gaseous SbF2Cl⁻, doublet, anion of: chlorodifluoroantimony by ωB97X-D3(BJ) -> shortest centre–ligand Sb–F bond distance 1.935 Å, longest Sb(center)–F(ligand) distance 2.034 Å, R_Sb–Cl 2.634 Å, smallest Cl–Sb–F bond angle 86 degrees, largest ∠Cl–Sb–F 172 degrees, angle subtended at Sb by two F atoms 86 degrees